Computed values

crystal; case; theory; remark; energy referenced to the polar Pca21 film [meV per formula unit]
charge-compensated Ca-doped tetragonal HfO2 (P42/nmc) with Ca on 3.12% of cation sites and vacancies on 1.56% of O sites; polar-phase (111) in-plane lattice, ε∥ = +3%, this phase in its lowest-energy epitaxial orientation, single quasirandom Hf31CaO63 supercell; HSE06 on r²SCAN+rVV10 geometries; "the same calculation in r2SCAN+rVV10 missed its lab check; the tetragonal cell is distorted, and is tetragonal only on average"; 18.4